{"compound": "wurtzite ZnO", "system": "Tc dopant on a Zn site, charge +3, spin 1, about C3v symmetry, nucleus: Zn with 4 O at 1.95 to 2.09 Å, 3.45 Å from the atom with the most spin, mean of 3 alike", "method": "DD-PBE0 on HSE06 geometries", "zinc-67 nuclear quadrupole coupling constant (NQCC) [MHz]": 17.0, "net spin within the atom's Voronoi cell [electrons]": 0.006}